{"compound": "ordered Cs0.5Rb0.5Ga3", "space_group": "Cm, monoclinic", "method": "PBEsol", "shortest distance from Rb to its first shell of neighbours [Å]": 3.572, "longest distance from Rb to its first shell of neighbours [Å]": 4.135}
{"compound": "rubidium bichromate", "space_group": "C2/c, monoclinic", "method": "LDA", "shortest distance from Rb to its first shell of neighbours [Å]": 2.783, "longest distance from Rb to its first shell of neighbours [Å]": 3.001}